{"formula": "carbon (C)", "sg": "Fd-3m", "case": "substitutional nickel, charge state +2, free-carrier scattering neglected", "xc": "PBEsol (partly with r2SCAN force constants) + T-matrix and Boltzmann transport", "remark": "the same calculation in r2SCAN missed its lab check on dopants that give free carriers; rough, as it's largely extrapolated to long waves; from a small supercell, whose images affect the defect strongly", "phonon heat conductivity for 1 × 10²¹ defects per cubic centimeter at 300 K [W/mK]": 175}
{"formula": "wurtzite AlN", "sg": "P63mc", "case": "Fe on Al's site, charge +2, 3 unpaired electrons, no free-carrier scattering, 1e20 defects/cm³, averaged over directions", "xc": "r2SCAN + T-matrix and Boltzmann transport", "remark": "this method missed its lab check on dopants that give free carriers; the defect's scattering is probably a little low; leaves out scattering by the defect's spin or reorientation; rough, as its electronic state depends on the k-points; the force constants are rough", "300 K lattice thermal conductivity with phonon MFPs boundary-limited to 20 nm [W/mK]": 25.8, "300 K lattice thermal conductivity with phonon MFPs boundary-limited to 100 nm [W/mK]": 48.2, "300 K lattice thermal conductivity with phonon MFPs boundary-limited to 1000 nm [W/mK]": 74.9}
{"formula": "4H-carborundum", "case": "substitutional calcium impurity at the carbon site, 4H stacking, hexagonal C position, Q = +2, Ca relaxed off-centre, free-carrier scattering not included, N_def = 1·10²⁰ cm⁻³, orientation-averaged", "xc": "HSE06 (partly with r2SCAN force constants) + T-matrix and Boltzmann transport", "remark": "the same calculation in r2SCAN missed its lab check on dopants that give free carriers; may not be converged in the phonon mesh; rough, as its electronic state depends on the k-points", "lattice thermal conductivity at 300 K with defect scattering from the mass difference only [W/mK]": 322}
{"formula": "β-gallia", "case": "substitutional cadmium impurity at the gallium site, octahedral Ga site, -1 charge state, free-carrier scattering neglected, defect concentration 1×10²⁰ cm⁻³, directionally averaged", "xc": "HSE06 (partly with r2SCAN force constants) + T-matrix and Boltzmann transport", "remark": "the same calculation in r2SCAN missed its lab check on dopants that give free carriers", "lattice thermal conductivity at 300 K with defect scattering from the mass difference only [W/mK]": 15.7}
{"formula": "IGZO (ZnInGaO4)", "sg": "R3m", "case": "substitutional iron impurity at the indium site, ordered configuration, +2 charge state, 3 unpaired spins, carrier scattering excluded, defect density 1e20 cm⁻³", "xc": "HSE06 (partly with r2SCAN force constants) + T-matrix and Boltzmann transport", "remark": "the same calculation in r2SCAN missed its lab check on dopants that give free carriers; the defect's scattering is probably a little low; leaves out scattering by the defect's spin or reorientation; the change in the bonds probably reaches beyond the atoms calculated; the real, disordered material conducts heat much less well", "phonon thermal conductivity parallel to the c-axis at T = 300 K [W/mK]": 15.1}
{"formula": "zinc(II) selenide (ZnSe)", "case": "substitutional arsenic impurity at the selenium site, 1×10²⁰ cm⁻³ of defects in the -1 charge state, neglecting phonon-carrier scattering", "xc": "PBEsol (partly with r2SCAN force constants) + T-matrix and Boltzmann transport", "remark": "the same calculation in r2SCAN missed its lab check on dopants that give free carriers; the defect's scattering is probably a little low; the change in the bonds probably reaches beyond the atoms calculated", "lattice thermal conductivity at 300 K with defect scattering from force-constant changes only [W/mK]": 17.3}
{"formula": "gallium(III) nitride (GaN)", "case": "iron at an interstitial site, q = +1, S = 3/2, without phonon–carrier scattering, n_def = 1×10²⁰ cm⁻³", "xc": "r2SCAN + T-matrix and Boltzmann transport", "remark": "this method missed its lab check on dopants that give free carriers; the defect's scattering is probably a little low; leaves out scattering by the defect's spin or reorientation", "κL (⊥ c, 300 K) [W/mK]": 107, "phonon thermal conductivity parallel to the c-axis at T = 300 K [W/mK]": 97.0}
{"formula": "zinc telluride (ZnTe)", "case": "substitutional antimony impurity at the tellurium site, 1×10²⁰ cm⁻³ of defects in the -1 charge state, neglecting phonon-carrier scattering", "xc": "r2SCAN + T-matrix and Boltzmann transport", "remark": "this method missed its lab check on dopants that give free carriers; the defect's scattering is probably a little low; the change in the bonds probably reaches beyond the atoms calculated", "lattice thermal conductivity at 300 K with defect scattering from force-constant changes only [W/mK]": 17.2}
{"formula": "magnesia (MgO)", "case": "substitutional lead impurity at the magnesium site, 1×10²⁰ cm⁻³ of defects in the +2 charge state, neglecting phonon-carrier scattering", "xc": "r2SCAN + T-matrix and Boltzmann transport", "remark": "this method missed its lab check on dopants that give free carriers; the defect's scattering is probably a little low", "lattice thermal conductivity at 300 K with defect scattering from force-constant changes only [W/mK]": 45.6}
{"formula": "beta-trisilicon tetranitride", "sg": "P63/m", "case": "substitutional gallium impurity at the silicon site, uncharged defect with 1 unpaired spin, mean over directions", "xc": "HSE06 (partly with r2SCAN force constants) + T-matrix and Boltzmann transport", "remark": "the same calculation in r2SCAN missed its lab check; leaves out scattering by the defect's spin or reorientation; may not be converged in the phonon mesh; this method makes the pure crystal's conductivity far too high", "phononic thermal conductivity at 300 K with 1 × 10¹⁷ defects per cubic centimeter [W/mK]": 204, "phonon heat conductivity for 1 × 10¹⁸ defects per cubic centimetre at 300 K [W/mK]": 198, "κph (T = 300 K, n_def = 1 × 10¹⁹ cm⁻³) [W/mK]": 160, "phonon thermal conductivity at 300 K and a defect density of 1 × 10²⁰ cm⁻³ [W/mK]": 80.5, "phonon heat conductivity for 1 × 10²¹ defects per cubic centimeter at 300 K [W/mK]": 31.6}
{"formula": "gallium(III) arsenide (GaAs)", "case": "substitutional tin impurity at the arsenic site, +1 charge state with 2 unpaired e⁻, excluding scattering by free carriers", "xc": "r2SCAN + T-matrix and Boltzmann transport", "remark": "this method missed its lab check on dopants that give free carriers; the defect's scattering is probably a little low; leaves out scattering by the defect's spin or reorientation; rough, as its electronic state depends on the k-points; sensitive to a small gap between the defect's levels", "phononic thermal conductivity at 300 K with 1 × 10¹⁷ defects per cubic centimeter [W/mK]": 42.5, "phonon heat conductivity for 1 × 10¹⁸ defects per cubic centimetre at 300 K [W/mK]": 42.0, "κph (T = 300 K, n_def = 1 × 10¹⁹ cm⁻³) [W/mK]": 38.2, "phonon thermal conductivity at 300 K and a defect density of 1 × 10²⁰ cm⁻³ [W/mK]": 24.6, "phonon heat conductivity for 1 × 10²¹ defects per cubic centimeter at 300 K [W/mK]": 10.2}
{"formula": "aluminium arsenide (AlAs)", "case": "substitutional nickel impurity at the aluminum site, 1×10^20 uncharged defects per cm³, each with 3 unpaired electrons", "xc": "HSE06 (partly with r2SCAN force constants) + T-matrix and Boltzmann transport", "remark": "the same calculation in r2SCAN missed its lab check; leaves out scattering by the defect's spin or reorientation", "300 K lattice thermal conductivity with phonon MFPs boundary-limited to 20 nm [W/mK]": 7.36, "300 K lattice thermal conductivity with phonon MFPs boundary-limited to 100 nm [W/mK]": 16.0, "300 K lattice thermal conductivity with phonon MFPs boundary-limited to 1000 nm [W/mK]": 31.1}